{"formula": "Al5N2As3", "sg": "I-4m2, #119", "xc": "r2SCAN+D3(BJ)-ATM", "lowest optical phonon frequency at Γ (imaginary shown as negative) [1/cm]": 78.58, "one-third of the trace of the high-frequency dielectric tensor": 7.552, "direction-averaged n(0)": 2.748}
{"formula": "SrCa2S3", "sg": "P-3m1", "xc": "PBEsol", "remark": "without LO-TO splitting", "highest-frequency Γ mode without LO–TO splitting [1/cm]": 307}
{"formula": "CdPb2S3", "sg": "Immm, #71", "case": "ε_biax = +1.6% in the (001) plane", "xc": "DD-RSH-CAM", "calculated minimum vertical band gap [eV]": 1.720}
{"formula": "Cu2InAlS4", "sg": "I-42m", "xc": "PBEsol", "remark": "doubtful", "one-third of the trace of the high-frequency dielectric tensor": 8.292, "direction-averaged n(0)": 2.880}